First-principles data

Calculations on monoclinic Nb6C5 with DFT (r2SCAN) yield a density of 7.63 g cm⁻³, an E_hull (compound itself excluded from the hull) of -65 meV per atom, an E_coh of 7.67 eV per atom and a DOS at EF of 0.36 per eV per atom. With r²SCAN+rVV10, we obtain for AgCo2GaSe4 [Pmn2_1, no. 31] a density of 5.61 g cm⁻³, an E_hull (compound itself excluded from the hull) of 24 meV per atom and an E_coh of 3.76 eV per atom.